r2SCAN-D4/SMD//B3LYP-D4 predicts that the aqueous cleavage of the Y-O bond of Y(OH)F(H2O)-OY(OH)2(H2O) (a cluster model of Y2O3) by H2O2 (keeping its O-O bond) (3 further explicit waters, etchant at 1 mol/L, a path on which the metal first binds the new group) (remark: this method missed its lab check; the change with temperature is unreliable; the metal has fewer neighbors than in many solids, so may react far more easily than its film; the metal may hold too few waters; ωB97M-V's barriers on metals are below measured ones; forms with a further bridge, which can be much lower, were left out) has a log10(k_Eyring/s⁻¹) per bond at 80 °C with 1 mol/L etchant of 7.9.

LC-ωPBE-D3(BJ)/SMD//B3LYP-D4 predicts that the aqueous cleavage of the Si-O bond of Si(CH2SiH3)(OH)2-OSiH3 (a cluster model of a low-k film or a silane's monolayer) by HF (3 further explicit waters, etchant at 1 mol/L, associative path) (remark: this method missed its lab check; the change with temperature is unreliable) has a log10(k_Eyring/s⁻¹) per bond at 80 °C with 1 mol/L etchant of 1.5.

r2SCAN-D4/SMD//B3LYP-D4 predicts that wet-chemical Ge-H bond oxidation by aqueous H2O2 in a GeH2(SiH3)-H cluster representing SiGe (3 further explicit waters, etchant at 1 mol/L, one-step oxidation) (remark: this method missed its lab check; the change with temperature is unreliable; B3LYP-D4 and ωB97M-V disagree, so the saddle may be misplaced; ωB97M-V's barriers for Ge and SiGe are far above those from measured etch rates) has a log10(k_Eyring/s⁻¹) per bond at 80 °C with 1 mol/L etchant of -2.1.

ωB97M-V/C-PCM//B3LYP-D4 gives the aqueous oxidation of the Si-H bond of Si(OSiH3)(SiH3)2-H (a cluster model of silicon's native oxide) by peracetic acid (3 further explicit waters, etchant at 1 mol/L, multistep oxidation) (remark: this method missed its lab check; the change with temperature is unreliable) a log10(k_Eyring/s⁻¹) per bond at 80 °C with 1 mol/L etchant of -6.3.

LC-ωPBE-D3(BJ)/SMD//B3LYP-D4 predicts that the aqueous cleavage of the Ge-Te bond of GeH2(OH)-TeGeH3 (a cluster model of GeTe) by OH⁻ (3 further explicit waters, etchant at 1 mol/L, direct path with no adduct) (remark: this method missed its lab check; the change with temperature is unreliable) has a log10(k_Eyring/s⁻¹) per bond at 80 °C with 1 mol/L etchant of 3.4.

PBE0-D3(BJ)/SMD//B3LYP-D4 predicts that Si–H bond cleavage in the silicon cluster model SiH(SiH3)2-H by HF2⁻ in aqueous solution (2 further explicit waters, etchant at 1 mol/L, associative path) (remark: this method missed its lab check; the change with temperature is unreliable) has a log10(k_Eyring/s⁻¹) per bond at 80 °C with 1 mol/L etchant of 0.0.

DLPNO-CCSD(T)/CBS//B3LYP-D4 plus ωB97M-V/SMD solvation gives Si–Si bond cleavage by water in the Si cluster model SiH2(SiH3)-SiH3 in the aqueous phase (3 further explicit waters, in pure water, direct path with no adduct) (remark: this method missed its lab check; the change with temperature is unreliable) a common logarithm of the transition-state theory (TST) rate per bond per second in pure water at 80 °C of -10.7 and a common logarithm of the transition-state theory (TST) rate per bond per second in pure water at 160 °C of -7.7.

PBE0-D3(BJ)/SMD//B3LYP-D4 gives the aqueous oxidation of the Si-Si bond of Si(GeH3)(SiH3)(OH)-SiH3 (a cluster model of SiGe) by HO2⁻ (3 further explicit waters, etchant at 1 mol/L, multistep oxidation) (remark: this method missed its lab check; the change with temperature is unreliable) a log10(k_Eyring/s⁻¹) per bond at 80 °C with 1 mol/L etchant of 6.3.